r2SCAN+rVV10 gives a film of MAX-phase Ti2AlN(0001) on triclinic In4Sn3O12(001) a shortest film–substrate distance of 1.94 Å and an interfacial dipole shift of 0.152 eV.
r2SCAN+rVV10 gives a film of MAX-phase Ti2AlN(0001) on cubic ZnS(111)B, coincidence cell 3 a shortest film–substrate distance of 2.35 Å and an interfacial dipole shift of -0.385 eV.
r2SCAN+rVV10 gives Im-3m Ta(100) on R-3 Y6WO12(01-12) a shortest film–substrate distance of 1.92 Å and an interfacial dipole shift of 0.917 eV.
r2SCAN+rVV10 predicts that a film of tetragonal Sn(110) on cubic SrO(100) has a shortest film–substrate distance of 2.13 Å and an interfacial dipole shift of 2.01 eV.
r2SCAN+rVV10 predicts that a film of tetragonal MoSi2(110) on orthorhombic Ag3PSe4(010) has a shortest film–substrate distance of 2.36 Å and an interfacial dipole shift of -0.757 eV.
r2SCAN+rVV10 predicts that a film of orthorhombic TiSi(001) on hexagonal AlN(0001)A, coincidence cell 2 has a shortest film–substrate distance of 1.89 Å.
r2SCAN+rVV10 predicts that a film of anti-ThCr2Si2-type Gd2BiO2(001) on cubic ZnS(100) has a shortest film–substrate distance of 2.96 Å and an interfacial dipole shift of -1.73 eV.
r2SCAN+rVV10 predicts that a film of rhombohedral PdCoO2(01-12) on cubic BAs(110) has a shortest film–substrate distance of 1.45 Å and an interfacial dipole shift of 0.464 eV.
r2SCAN+rVV10 gives a film of tetragonal HfSiS(001) on rock-salt LiH(100) a shortest film–substrate distance of 2.77 Å and an interfacial dipole shift of 0.294 eV.
r2SCAN+rVV10 gives a film of cubic BAs(111)B on orthorhombic InVO4(010) a shortest film–substrate distance of 1.78 Å.
r2SCAN+rVV10 predicts that I4/mmm In(101) on I41/a BaWO4(001) has a shortest film–substrate distance of 2.62 Å and an interfacial dipole shift of 0.663 eV.
r2SCAN+rVV10 predicts that P63/mmc Ru(10-10) on Fm-3m BaF2(111), fit 2 has a shortest film–substrate distance of 2.24 Å and an interfacial dipole shift of 1.66 eV.
r2SCAN+rVV10 predicts that a film of rock-salt LiF(100) on cubic CoAl2O4(100) has a shortest film–substrate distance of 1.76 Å and an interfacial dipole shift of -0.882 eV.
r2SCAN+rVV10 predicts that a film of marcasite-type NiSb2(101) on zinc-blende AlSb(100), coincidence cell 2 has a shortest film–substrate distance of 2.36 Å and an interfacial dipole shift of 0.0353 eV.
r2SCAN+rVV10 gives a film of fcc Cu(111) on cubic BaZrO3(100) a shortest film–substrate distance of 2.19 Å and an interfacial dipole shift of 1.76 eV.
r2SCAN+rVV10 gives a film of trigonal SiTe2(0001) on cubic ZnS(111)A a shortest film–substrate distance of 3.02 Å and an interfacial dipole shift of -0.396 eV.
r2SCAN+rVV10 gives a film of cubic Ir(110) on rhombohedral SrNiF6(11-20) a shortest film–substrate distance of 2.00 Å and an interfacial dipole shift of -2.51 eV.
r2SCAN+rVV10 gives a film of fcc Al(111) on monoclinic MgWO4(010) a shortest film–substrate distance of 1.89 Å and an interfacial dipole shift of 0.584 eV.
r2SCAN+rVV10 predicts that a film of cubic TaN(100) on tetragonal BiOCl(001) has a shortest film–substrate distance of 2.79 Å and an interfacial dipole shift of -1.28 eV.
r2SCAN+rVV10 predicts that a film of cubic BaO(100) on cubic Cu3TaSe4(100) has a shortest film–substrate distance of 1.84 Å.
r2SCAN+rVV10 gives a film of rhombohedral Bi(01-12) on hexagonal AlN(11-20), coincidence cell 2 a shortest film–substrate distance of 2.85 Å and an interfacial dipole shift of -0.210 eV.
r2SCAN+rVV10 predicts that a film of cubic LaRu2(100) on orthorhombic As2O5(100) has a shortest film–substrate distance of 2.26 Å and an interfacial dipole shift of -3.82 eV.
r2SCAN+rVV10 predicts that Im-3m K(100) on Pm-3m KMgF3(100) has a shortest film–substrate distance of 2.77 Å and an interfacial dipole shift of 0.850 eV.
r2SCAN+rVV10 gives a film of fcc Au(111) on cubic ZnSe(111)A, coincidence cell 3 a shortest film–substrate distance of 2.57 Å and an interfacial dipole shift of -0.213 eV.
r2SCAN+rVV10 predicts that a film of α-MoB(001) on rock-salt MgO(100) has a shortest film–substrate distance of 2.62 Å and an interfacial dipole shift of 1.36 eV.
r2SCAN+rVV10 gives a film of L12 HfIr3(100) on cubic CaS(100) a shortest film–substrate distance of 2.57 Å and an interfacial dipole shift of 3.04 eV.
r2SCAN+rVV10 predicts that Cmcm NiB(010) on Cmc21 Si2N2O(010) has a shortest film–substrate distance of 1.41 Å and an interfacial dipole shift of -0.416 eV.
r2SCAN+rVV10 gives Fm-3m Cu(111) on Fm-3m Na2Te(111) a shortest film–substrate distance of 2.55 Å and an interfacial dipole shift of 2.74 eV.
r2SCAN+rVV10 gives a film of tetragonal TaAs(101) on cubic Li3Sb(110), coincidence cell 3 a shortest film–substrate distance of 2.42 Å and an interfacial dipole shift of 1.16 eV.
r2SCAN+rVV10 gives a film of bcc W(110) on monoclinic ScAl3N4(010) [wurtzite (11-20)] a shortest film–substrate distance of 1.94 Å and an interfacial dipole shift of 1.73 eV.
r2SCAN+rVV10 gives a film of bcc W(110) on zircon-type ZrSiO4(110) a shortest film–substrate distance of 2.05 Å and an interfacial dipole shift of 0.409 eV.
r2SCAN+rVV10 predicts that a film of cubic Ba3SnO(100) on cubic LiBr(100) has a shortest film–substrate distance of 3.39 Å and an interfacial dipole shift of 0.642 eV.